DFT results

HfLaAlOxNy glass (Hf:La:Al = 70:23:7, O:N = 57:43) by r²SCAN+rVV10 (remark: a learned potential made the glass; this method failed its lab check; its conductivities tend to be low) -> Allen–Feldman thermal conductivity κAF at T = 100 K 0.381 W m-1 K-1, Allen–Feldman thermal conductivity κAF at T = 150 K 0.510 W m-1 K-1, Allen–Feldman thermal conductivity κAF at T = 200 K 0.609 W m-1 K-1, Allen–Feldman thermal conductivity κAF at T = 250 K 0.681 W m-1 K-1, Allen–Feldman thermal conductivity κAF at T = 400 K 0.797 W m-1 K-1, Allen–Feldman thermal conductivity κAF at T = 500 K 0.833 W m-1 K-1
amorphous Si48Te52 by r²SCAN+rVV10 (remark: a learned potential made the glass; this method failed its lab check; its conductivities tend to be low) -> Allen–Feldman thermal conductivity κAF at T = 100 K 0.120 W m-1 K-1, Allen–Feldman thermal conductivity κAF at T = 150 K 0.130 W m-1 K-1, Allen–Feldman thermal conductivity κAF at T = 200 K 0.136 W m-1 K-1, Allen–Feldman thermal conductivity κAF at T = 250 K 0.140 W m-1 K-1, Allen–Feldman thermal conductivity κAF at T = 400 K 0.144 W m-1 K-1, Allen–Feldman thermal conductivity κAF at T = 500 K 0.145 W m-1 K-1